Relaxed structures from a DFT study of an O vacancy near the interface of monoclinic ZrO2(001) on amorphous SiO2

They can include metastable forms and reference structures, such as a clean host or a free molecule. Learned potentials proposed many of the starting structures, and made any amorphous part.

A periodic cell (O177Si39Zr50, charge +2), relaxed in HSE06:
266
Lattice="11.5549 0 0 0.1303 11.6515 0 0 0 26.6745" pbc="T T T"
O 10.723 1.858 0.15
O 0.618 4.184 0.095
O 1.285 6.845 0.244
O 2.99 8.728 0.174
O 8.086 8.939 0.183
O 6.138 3.846 0.324
O 3.601 11.377 0.336
O 0.648 9.39 0.541
O 7.514 0.342 0.631
O 9.688 5.29 0.664
O 2.902 2.316 0.77
O 5.563 7.005 0.806
Zr 5.814 11.324 0.818
Zr 3.628 6.824 0.968
Zr 10.131 9.06 1.032
Zr 7.742 4.451 1.238
Zr 9.215 0.786 1.434
Zr 0.823 2.264 1.363
Zr 4.71 3.276 1.589
Zr 0.176 5.659 1.657
Zr 6.954 7.958 1.739
Zr 2.465 10.136 1.703
O 1.271 0.332 1.871
O 8.424 2.727 1.858
O 3.669 4.995 1.902
O 5.99 9.741 1.966
O 10.78 7.422 2.076
O 5.405 1.412 2.221
O 10.208 10.782 2.444
O 7.805 6.144 2.503
O 0.951 3.816 2.633
O 3.333 8.394 2.66
O 10.935 1.757 2.807
O 8.738 8.692 2.782
O 6.36 4.016 2.874
O 1.688 6.314 2.921
O 3.944 10.966 2.924
O 8.188 0.549 3.289
O 10.48 5.177 3.32
O 3.636 2.915 3.428
O 1.261 9.808 3.352
O 5.98 7.611 3.539
Zr 0.237 0.01 3.748
Zr 7.281 2.318 3.769
Zr 2.653 4.694 3.85
Zr 9.623 7.015 3.807
Zr 4.922 9.375 3.875
Zr 4.01 1.035 4.108
Zr 10.98 3.4 4.249
Zr 1.809 7.989 4.228
Zr 8.767 10.379 4.155
Zr 6.402 5.721 4.262
O 1.979 0.776 4.489
O 6.755 10.074 4.537
O 8.966 3.039 4.58
O 4.399 5.436 4.575
O 11.35 7.603 4.658
O 5.919 1.34 5.018
O 10.641 10.653 5.098
O 1.333 3.671 5.201
O 8.308 5.982 5.183
O 3.697 8.313 5.251
O 11.286 1.471 5.411
O 6.711 3.799 5.45
O 2.133 6.118 5.503
O 9.079 8.449 5.455
O 4.481 10.788 5.451
O 8.372 11.429 5.948
O 3.651 2.002 6.007
O 10.6 4.422 6.035
O 1.401 9.042 5.997
O 6.04 6.658 6.123
Zr 1.632 1.731 6.395
Zr 8.574 4.085 6.449
Zr 10.975 8.674 6.449
Zr 6.379 11.03 6.386
Zr 4.002 6.399 6.488
Zr 10.001 0.416 6.78
Zr 5.375 2.764 6.776
Zr 3.161 9.725 6.844
Zr 0.801 5.096 6.892
Zr 7.796 7.406 6.875
O 2.189 11.522 7.125
O 9.087 2.256 7.212
O 4.438 4.557 7.216
O 6.832 9.204 7.195
O 11.451 6.905 7.332
O 6.265 1.061 7.693
O 10.975 10.366 7.708
O 1.68 3.373 7.799
O 8.656 5.703 7.842
O 4.054 8.021 7.856
O 0.14 1.278 8.032
O 4.871 10.582 8.025
O 7.117 3.642 8.059
O 2.511 5.943 8.123
O 9.475 8.241 8.131
O 8.884 0.067 8.567
O 4.346 2.451 8.615
O 2.037 9.364 8.586
O 11.26 4.735 8.702
O 6.739 7.086 8.756
Zr 8.003 1.887 8.982
Zr 5.746 8.873 9.045
Zr 1.126 11.193 8.975
Zr 3.381 4.232 9.072
Zr 10.348 6.563 9.182
Zr 4.755 0.6 9.354
Zr 9.467 9.921 9.431
Zr 0.185 2.91 9.463
Zr 7.184 5.25 9.51
Zr 2.536 7.61 9.545
O 2.753 0.236 9.748
O 7.487 9.578 9.835
O 5.174 4.932 9.94
O 9.742 2.429 9.959
O 0.564 7.148 10.021
O 6.649 0.852 10.307
O 11.346 10.218 10.273
O 2.053 3.201 10.388
O 9.044 5.411 10.472
O 4.469 7.802 10.473
O 0.505 0.984 10.645
O 7.429 3.308 10.591
O 5.225 10.296 10.611
O 2.894 5.631 10.713
O 9.811 7.946 10.849
O 4.371 1.619 11.139
O 2.147 8.912 11.188
O 9.056 11.044 11.211
O 11.36 3.902 11.329
Zr 2.365 1.202 11.623
O 6.787 6.184 11.616
Zr 9.31 3.653 11.664
Zr 4.783 5.965 11.711
Zr 7.149 10.527 11.709
Zr 6.196 2.216 11.845
Zr 0.141 8.309 11.819
Zr 10.852 11.624 11.918
Zr 3.897 9.539 11.98
Zr 1.591 4.624 12.11
O 3.069 11.225 12.431
O 5.059 3.865 12.548
Zr 8.511 7.094 12.504
O 7.637 8.832 12.498
O 1.507 6.929 12.657
O 11.098 9.912 12.784
O 9.717 1.652 12.899
O 2.587 2.908 12.936
O 7.269 0.695 12.953
O 7.693 3.099 13.091
O 4.05 7.776 13.084
O 9.46 4.967 13.175
O 5.527 10.611 13.173
O 0.689 0.598 13.265
O 3.344 5.441 13.335
O 10.606 7.102 13.303
Si 4.054 3.119 13.604
O 4.803 1.605 13.679
Si 8.313 1.732 13.708
O 0.505 4.817 13.723
Si 2.771 6.928 13.658
Si 10.698 5.599 14.025
Si 5.073 0.064 14.308
O 1.614 9.842 14.347
O 8.236 6.988 14.504
Si 0.837 11.305 14.56
O 3.998 3.608 15.097
O 2.36 7.428 15.148
O 3.974 11.13 15.141
O 10.908 11.018 15.204
O 8.23 1.743 15.33
O 6.161 0.298 15.466
O 10.527 5.339 15.629
Si 1.674 8.818 15.614
O 1.529 0.327 15.805
O 9.11 9.13 15.809
Si 8.389 7.666 15.938
O 0.144 8.648 16.1
Si 10.527 9.777 16.172
Si 6.926 1.444 16.284
Si 2.944 11.159 16.358
O 6.014 2.772 16.56
Si 4.612 3.605 16.568
O 6.926 7.832 16.578
O 2.532 9.624 16.742
O 4.737 5.164 16.956
O 9.209 6.864 17.123
Si 10.403 5.785 17.167
O 3.473 2.924 17.485
O 3.404 0.26 17.648
O 0.259 6.458 17.642
O 7.308 0.81 17.722
O 4.687 7.778 17.747
O 10.511 10.316 17.699
Si 6.192 8.408 17.87
O 6.435 10.001 17.86
Si 4.314 6.231 18.089
O 10.166 4.646 18.349
Si 3.06 1.661 18.378
O 2.741 6.141 18.445
Si 7.122 11.2 18.695
O 1.492 1.683 18.76
Si 1.232 6.316 18.896
Si 10.144 10.722 19.184
O 6.753 7.903 19.318
O 5.177 5.795 19.375
O 8.559 10.833 19.389
O 10.904 0.315 19.656
O 3.972 1.742 19.687
Si 10.815 4.35 19.833
O 1.132 7.724 19.785
O 0.668 5.181 19.887
O 6.048 11.506 19.85
Si 0.458 1.452 19.975
O 11.166 2.81 20.154
Si 6.277 6.637 20.194
O 10.682 9.489 20.195
O 7.553 5.716 20.499
Si 4.95 0.871 20.614
Si 0.361 8.698 20.708
O 9.882 4.852 21.066
O 5.967 1.959 21.234
O 1.322 0.939 21.265
O 3.905 0.026 21.566
O 5.552 7.057 21.591
Si 8.424 5.108 21.71
O 5.223 4.451 21.921
Si 6.189 3.184 22.241
O 7.721 3.723 22.233
O 0.896 8.883 22.151
Si 2.514 0.502 22.282
Si 5.066 5.911 22.625
O 8.441 6.207 22.924
O 2.993 1.805 23.121
O 3.561 6.096 23.142
O 2.003 10.956 23.233
O 5.659 2.551 23.64
Si 1.025 9.696 23.594
O 6.038 5.939 23.921
O 11.079 10.035 24.04
Si 4.124 2.438 24.108
Si 7.459 6.639 24.163
O 1.472 5.261 24.398
O 7.29 8.223 24.388
O 10.393 0.752 24.481
O 0.096 2.997 24.522
Si 3.067 5.377 24.516
O 3.615 3.858 24.601
O 8.526 10.453 24.58
O 1.537 8.647 24.703
O 10.553 5.335 24.902
Si 10.027 10.908 24.917
Si 0.325 4.469 25.174
Si 11.395 1.651 25.34
O 4.143 1.423 25.369
Si 7.475 9.492 25.395
O 8.097 6.042 25.551
O 1.363 1.104 25.813
O 3.574 6.138 25.808
O 6.13 10.27 25.799
Si 9.68 6.173 25.962
O 10.216 7.666 26.146
Si 1.495 8.332 26.305
Si 2.926 1.087 26.366
O 10.127 10.863 26.533

A periodic cell (O177Si39Zr50, charge +1, net moment 1 μB), relaxed in HSE06:
266
Lattice="11.5549 0 0 0.1303 11.6515 0 0 0 26.6745" pbc="T T T"
O 10.716 1.861 0.146
O 0.619 4.185 0.092
O 1.289 6.854 0.244
O 2.992 8.73 0.173
O 8.086 8.939 0.184
O 6.133 3.849 0.322
O 3.594 11.378 0.339
O 0.651 9.389 0.538
O 7.506 0.351 0.628
O 9.69 5.287 0.667
O 2.901 2.315 0.78
O 5.56 7.008 0.808
Zr 5.809 11.323 0.795
Zr 3.62 6.825 0.951
Zr 10.134 9.062 1.021
Zr 7.739 4.457 1.23
Zr 9.214 0.785 1.421
Zr 0.819 2.266 1.352
Zr 4.705 3.279 1.583
Zr 0.178 5.665 1.646
Zr 6.951 7.965 1.732
Zr 2.456 10.134 1.694
O 1.261 0.332 1.869
O 8.418 2.731 1.85
O 3.663 4.997 1.901
O 5.981 9.747 1.959
O 10.781 7.426 2.078
O 5.402 1.418 2.224
O 10.206 10.787 2.446
O 7.803 6.15 2.498
O 0.949 3.82 2.628
O 3.327 8.399 2.662
O 10.931 1.763 2.803
O 8.737 8.697 2.78
O 6.358 4.024 2.87
O 1.683 6.318 2.922
O 3.933 10.97 2.926
O 8.187 0.553 3.283
O 10.48 5.181 3.319
O 3.637 2.921 3.43
O 1.255 9.811 3.352
O 5.981 7.618 3.539
Zr 0.233 0.014 3.742
Zr 7.277 2.321 3.759
Zr 2.651 4.698 3.844
Zr 9.622 7.019 3.801
Zr 4.917 9.381 3.868
Zr 4.009 1.039 4.101
Zr 8.765 10.384 4.148
Zr 10.978 3.405 4.24
Zr 1.807 7.994 4.224
Zr 6.4 5.727 4.255
O 1.976 0.785 4.484
O 6.752 10.082 4.53
O 8.962 3.045 4.573
O 4.397 5.443 4.571
O 11.347 7.607 4.658
O 5.918 1.344 5.015
O 10.638 10.656 5.097
O 1.329 3.674 5.197
O 8.304 5.985 5.179
O 3.695 8.317 5.25
O 11.282 1.474 5.408
O 6.707 3.803 5.447
O 4.479 10.791 5.448
O 2.131 6.121 5.502
O 9.075 8.451 5.453
O 8.37 11.432 5.946
O 3.649 2.003 6.006
O 10.598 4.423 6.032
O 1.399 9.043 5.998
O 6.038 6.66 6.121
Zr 1.629 1.734 6.39
Zr 8.571 4.088 6.443
Zr 10.971 8.677 6.446
Zr 6.376 11.033 6.381
Zr 4 6.402 6.484
Zr 9.998 0.418 6.776
Zr 5.373 2.767 6.771
Zr 3.159 9.728 6.841
Zr 0.798 5.098 6.889
Zr 7.794 7.409 6.87
O 2.184 11.525 7.118
O 9.082 2.258 7.206
O 4.436 4.561 7.212
O 6.827 9.206 7.188
O 11.448 6.908 7.329
O 6.263 1.064 7.689
O 10.974 10.369 7.706
O 1.678 3.377 7.795
O 8.655 5.706 7.837
O 4.053 8.024 7.854
O 0.137 1.282 8.029
O 4.869 10.586 8.022
O 7.116 3.646 8.056
O 2.51 5.946 8.121
O 9.473 8.245 8.128
O 8.884 0.072 8.564
O 4.347 2.457 8.611
O 2.04 9.371 8.587
O 11.261 4.739 8.699
O 6.74 7.091 8.755
Zr 8.002 1.891 8.98
Zr 5.745 8.878 9.043
Zr 1.124 11.2 8.973
Zr 3.381 4.237 9.069
Zr 10.346 6.567 9.181
Zr 4.753 0.605 9.351
Zr 9.47 9.925 9.432
Zr 0.184 2.915 9.462
Zr 7.184 5.253 9.509
Zr 2.537 7.614 9.546
O 2.749 0.25 9.738
O 7.486 9.586 9.827
O 5.174 4.936 9.937
O 9.739 2.434 9.953
O 0.564 7.15 10.018
O 6.647 0.857 10.304
O 11.348 10.227 10.269
O 2.053 3.207 10.383
O 9.046 5.409 10.462
O 4.472 7.807 10.47
O 0.503 0.991 10.646
O 7.426 3.312 10.59
O 5.221 10.3 10.605
O 2.897 5.636 10.709
O 9.813 7.95 10.842
O 4.368 1.624 11.133
O 2.149 8.909 11.189
O 9.056 11.05 11.207
O 11.358 3.901 11.326
Zr 2.363 1.208 11.624
O 6.788 6.183 11.617
Zr 9.308 3.655 11.666
Zr 4.784 5.965 11.714
Zr 7.148 10.535 11.705
Zr 6.192 2.219 11.848
Zr 0.139 8.306 11.823
Zr 10.853 11.626 11.925
Zr 3.901 9.538 11.982
Zr 1.59 4.629 12.111
O 3.065 11.223 12.411
O 5.057 3.871 12.549
Zr 8.508 7.1 12.523
O 7.63 8.838 12.487
O 1.51 6.922 12.651
O 11.084 9.907 12.774
O 7.27 0.701 12.948
O 9.713 1.658 12.898
O 2.588 2.912 12.932
O 7.69 3.104 13.088
O 4.052 7.768 13.077
O 9.459 4.97 13.172
O 5.528 10.623 13.161
O 0.69 0.587 13.266
O 3.343 5.439 13.333
O 10.607 7.098 13.296
Si 4.051 3.128 13.612
O 4.802 1.611 13.669
Si 8.31 1.739 13.713
O 0.5 4.814 13.715
Si 2.77 6.926 13.66
Si 10.696 5.598 14.034
Si 5.075 0.071 14.305
O 1.609 9.835 14.34
O 8.238 7 14.504
Si 0.838 11.298 14.571
O 3.99 3.609 15.103
O 2.358 7.428 15.142
O 3.971 11.126 15.116
O 10.912 11.015 15.208
O 8.222 1.75 15.332
O 6.161 0.309 15.459
O 10.526 5.339 15.628
Si 1.674 8.818 15.622
O 1.543 0.325 15.799
O 9.125 9.13 15.802
Si 8.403 7.672 15.951
O 0.149 8.656 16.105
Si 10.531 9.787 16.208
Si 6.918 1.452 16.296
Si 2.959 11.159 16.355
O 6.008 2.785 16.55
Si 4.601 3.616 16.582
O 6.937 7.836 16.578
O 2.556 9.623 16.726
O 4.721 5.175 16.964
O 9.221 6.858 17.117
Si 10.428 5.787 17.18
O 3.471 2.922 17.494
O 3.443 0.269 17.621
O 0.283 6.445 17.627
O 7.287 0.819 17.728
O 4.699 7.783 17.745
O 10.5 10.33 17.714
Si 6.202 8.411 17.875
O 6.451 10.001 17.862
Si 4.293 6.245 18.104
O 10.17 4.644 18.349
Si 3.067 1.649 18.383
O 2.732 6.165 18.455
Si 7.144 11.197 18.709
O 1.504 1.635 18.755
Si 1.222 6.399 18.938
Si 10.175 10.665 19.247
O 6.766 7.897 19.318
O 5.179 5.799 19.376
O 8.57 10.849 19.389
O 10.891 0.322 19.661
O 3.987 1.729 19.684
Si 10.846 4.35 19.829
O 1.101 7.781 19.773
O 0.68 5.19 19.876
O 6.053 11.493 19.856
Si 0.459 1.427 19.975
O 11.205 2.811 20.138
Si 6.289 6.631 20.191
O 10.648 9.475 20.228
O 7.557 5.699 20.498
Si 4.951 0.853 20.62
Si 11.585 8.326 20.88
O 9.884 4.803 21.065
O 5.967 1.944 21.245
O 1.335 0.961 21.276
O 3.909 0.021 21.58
O 5.573 7.047 21.597
Si 8.438 5.091 21.7
O 5.224 4.438 21.925
O 0.913 8.931 22.109
Si 6.194 3.172 22.243
O 7.722 3.713 22.238
Si 2.506 0.482 22.291
Si 5.073 5.901 22.62
O 8.442 6.18 22.929
O 3.002 1.79 23.137
O 3.569 6.084 23.141
O 2.003 10.975 23.278
Si 1.025 9.666 23.526
O 5.667 2.55 23.651
O 6.034 5.931 23.929
Si 4.13 2.429 24.107
O 11.097 10.021 24.076
Si 7.461 6.622 24.156
O 1.477 5.256 24.401
O 7.298 8.207 24.392
O 10.386 0.75 24.486
O 0.092 2.996 24.52
Si 3.073 5.367 24.508
O 3.618 3.849 24.613
O 8.532 10.449 24.587
O 1.543 8.644 24.692
O 10.553 5.333 24.906
Si 10.041 10.896 24.911
Si 0.327 4.467 25.167
Si 11.391 1.649 25.333
O 4.159 1.429 25.389
Si 7.482 9.483 25.386
O 8.094 6.03 25.557
O 1.36 1.124 25.831
O 3.576 6.127 25.807
O 6.135 10.259 25.795
Si 9.676 6.167 25.962
O 10.209 7.659 26.157
Si 1.498 8.34 26.278
Si 2.928 1.092 26.365
O 10.117 10.868 26.54

A periodic cell (O177Si39Zr50), relaxed in HSE06:
266
Lattice="11.5549 0 0 0.1303 11.6515 0 0 0 26.6745" pbc="T T T"
O 10.605 1.829 0.148
O 0.54 4.109 0.093
O 2.889 8.702 0.13
O 8.015 8.882 0.123
O 3.489 11.411 0.106
O 1.181 6.799 0.24
O 6.227 4.175 0.357
O 2.8 2.29 0.541
O 0.59 9.375 0.529
O 9.73 5.338 0.568
O 7.511 0.269 0.65
Zr 5.759 11.475 0.67
O 5.462 7.078 0.827
Zr 3.541 6.819 1.018
Zr 10.082 9.067 1.005
Zr 0.805 2.245 1.274
Zr 7.828 4.509 1.285
Zr 9.193 0.784 1.438
Zr 4.778 3.206 1.429
Zr 0.138 5.63 1.622
Zr 2.434 10.179 1.585
Zr 6.865 8.043 1.699
O 1.213 0.316 1.819
O 3.671 4.919 1.805
O 8.386 2.702 1.853
O 5.916 9.809 1.912
O 10.736 7.411 2.052
O 5.503 1.465 2.398
O 10.196 10.782 2.436
O 7.796 6.212 2.497
O 0.913 3.813 2.584
O 3.31 8.444 2.612
O 8.697 8.726 2.749
O 10.922 1.753 2.786
O 1.74 6.318 2.836
O 3.894 11.044 2.821
O 6.364 4.036 2.876
O 8.195 0.561 3.317
O 3.557 2.868 3.265
O 10.417 5.164 3.27
O 1.255 9.818 3.298
O 5.937 7.649 3.533
Zr 0.225 0.004 3.701
Zr 7.212 2.312 3.74
Zr 2.657 4.652 3.743
Zr 9.581 7.031 3.754
Zr 4.887 9.431 3.786
Zr 4.007 1.063 4.055
Zr 8.744 10.39 4.125
Zr 10.949 3.386 4.196
Zr 6.375 5.741 4.208
Zr 1.793 8.007 4.163
O 1.958 0.787 4.454
O 4.371 5.424 4.521
O 6.724 10.11 4.501
O 8.938 3.056 4.556
O 11.33 7.609 4.611
O 5.898 1.337 5.069
O 1.308 3.673 5.143
O 10.622 10.653 5.078
O 8.276 5.986 5.158
O 3.667 8.327 5.197
O 11.26 1.478 5.386
O 6.678 3.804 5.438
O 9.051 8.447 5.415
O 4.439 10.806 5.389
O 2.104 6.121 5.451
O 3.622 2.075 5.937
O 1.377 9.058 5.948
O 10.581 4.431 5.998
O 8.352 11.41 5.957
O 6.007 6.656 6.092
Zr 1.613 1.75 6.334
Zr 6.346 11.05 6.34
Zr 8.553 4.089 6.4
Zr 3.967 6.408 6.424
Zr 10.951 8.686 6.391
Zr 9.981 0.423 6.744
Zr 5.357 2.774 6.75
Zr 0.781 5.107 6.824
Zr 7.765 7.408 6.829
Zr 3.137 9.736 6.781
O 6.793 9.201 7.148
O 2.175 11.543 7.085
O 9.064 2.265 7.19
O 4.417 4.577 7.189
O 11.423 6.915 7.284
O 6.247 1.071 7.694
O 10.959 10.374 7.677
O 1.655 3.397 7.755
O 8.635 5.714 7.818
O 4.03 8.035 7.806
O 0.122 1.296 8
O 7.099 3.653 8.045
O 4.846 10.602 7.976
O 2.486 5.963 8.08
O 9.45 8.257 8.083
O 2.019 9.381 8.538
O 8.887 0.092 8.556
O 4.305 2.458 8.576
O 11.236 4.752 8.667
O 6.718 7.097 8.73
Zr 1.111 11.213 8.927
Zr 7.99 1.901 8.957
Zr 3.355 4.25 9.021
Zr 5.727 8.887 8.99
Zr 10.325 6.578 9.127
Zr 4.743 0.614 9.32
Zr 0.161 2.931 9.419
Zr 9.457 9.928 9.388
Zr 7.166 5.26 9.48
Zr 2.518 7.629 9.487
O 2.737 0.254 9.711
O 7.465 9.611 9.778
O 9.723 2.454 9.945
O 5.153 4.939 9.914
O 0.543 7.174 9.965
O 11.335 10.235 10.235
O 6.635 0.867 10.293
O 2.027 3.216 10.349
O 4.447 7.815 10.43
O 9.023 5.438 10.465
O 0.484 1.001 10.603
O 7.414 3.327 10.582
O 5.203 10.313 10.562
O 2.872 5.644 10.672
O 9.789 7.98 10.787
O 4.356 1.646 11.103
O 2.129 8.936 11.138
O 9.04 11.057 11.179
O 11.34 3.921 11.304
Zr 2.344 1.224 11.578
O 6.757 6.197 11.591
Zr 9.296 3.677 11.657
Zr 4.756 5.981 11.674
Zr 7.13 10.551 11.658
Zr 6.179 2.233 11.827
Zr 0.119 8.338 11.755
Zr 3.875 9.557 11.932
Zr 10.833 11.646 11.879
Zr 1.573 4.642 12.071
O 7.611 8.845 12.431
O 3.06 11.247 12.381
O 5.04 3.883 12.539
Zr 8.486 7.111 12.463
O 1.481 6.952 12.598
O 11.083 9.934 12.735
O 7.251 0.706 12.93
O 9.695 1.663 12.885
O 2.571 2.928 12.9
O 4.017 7.803 13.047
O 7.675 3.108 13.089
O 5.513 10.625 13.128
O 0.69 0.638 13.207
O 9.457 4.975 13.188
O 10.578 7.128 13.232
O 3.316 5.471 13.306
O 4.786 1.612 13.645
Si 4.033 3.126 13.584
Si 2.733 6.959 13.616
Si 8.292 1.736 13.7
O 0.495 4.847 13.686
Si 10.701 5.651 14.002
Si 5.054 0.069 14.271
O 1.593 9.895 14.296
O 8.179 7.024 14.453
Si 0.826 11.358 14.515
O 3.959 3.587 15.085
O 2.296 7.473 15.092
O 3.946 11.129 15.083
O 10.878 11.097 15.116
O 8.203 1.716 15.324
O 6.128 0.296 15.442
O 10.604 5.503 15.617
Si 1.62 8.87 15.566
O 9.06 9.189 15.672
O 1.524 0.37 15.76
Si 8.338 7.733 15.879
O 11.636 8.74 16.014
Si 10.455 9.863 16.091
Si 6.894 1.427 16.287
Si 2.932 11.186 16.317
O 6.013 2.788 16.515
Si 4.608 3.622 16.548
O 6.885 7.902 16.545
O 2.493 9.658 16.694
O 4.702 5.192 16.9
O 9.16 6.948 17.061
Si 10.431 5.959 17.159
O 3.519 2.941 17.513
O 3.442 0.282 17.585
O 10.359 10.422 17.586
O 7.215 0.783 17.733
O 0.194 6.739 17.686
O 4.652 7.764 17.735
Si 6.161 8.368 17.894
Si 4.207 6.228 18.05
O 6.395 9.958 17.979
O 10.231 4.776 18.293
O 2.631 6.168 18.334
Si 3.079 1.66 18.366
O 1.498 1.654 18.644
Si 7.085 11.192 18.767
Si 1.209 6.634 18.934
Si 10.146 10.827 19.12
O 6.698 7.747 19.307
O 10.678 0.63 19.361
O 5.006 5.726 19.357
O 8.543 10.843 19.409
O 3.951 1.71 19.706
O 1.383 8.066 19.671
Si 0.386 1.528 19.814
Si 10.87 4.516 19.793
O 0.583 5.525 19.941
O 6.006 11.526 19.918
O 11.377 3.01 20.059
O 10.942 9.775 20.063
Si 6.183 6.472 20.158
O 7.413 5.47 20.383
Si 0.824 9.239 20.641
Si 4.753 0.73 20.699
O 9.809 4.788 20.987
O 1.126 0.828 21.094
O 3.715 11.444 21.385
Si 2.095 11.122 21.509
O 5.645 1.683 21.645
Si 8.338 4.952 21.599
O 5.52 6.846 21.599
O 7.714 3.519 22.127
O 5.235 4.228 22.087
O 0.546 8.582 22.12
Si 6.201 2.974 22.427
Si 5.076 5.729 22.684
O 8.325 6.104 22.766
O 1.727 10.676 23.066
O 3.586 5.861 23.232
Si 0.762 9.408 23.498
O 6.072 2.492 23.976
O 6.049 5.874 23.97
Si 7.469 6.604 24.067
O 10.896 9.898 24.066
O 7.24 8.185 24.313
O 10.222 0.689 24.442
O 11.345 2.983 24.519
O 1.724 4.694 24.46
O 8.389 10.452 24.565
O 3.554 1.443 24.679
Si 3.235 5.188 24.672
O 1.355 8.474 24.677
O 10.806 5.509 24.855
Si 9.905 10.843 24.895
Si 4.828 2.442 24.988
O 4.165 3.904 25.038
Si 0.342 4.367 25.159
Si 11.2 1.604 25.304
O 8.238 6.042 25.383
Si 7.381 9.443 25.35
O 1.146 1.06 25.751
O 3.457 6.221 25.839
O 6.053 10.245 25.774
Si 9.776 6.233 25.865
Si 2.78 1.089 26.063
O 10.22 7.745 26.102
Si 1.392 8.281 26.279
O 5.261 1.842 26.447
O 10.04 10.833 26.514
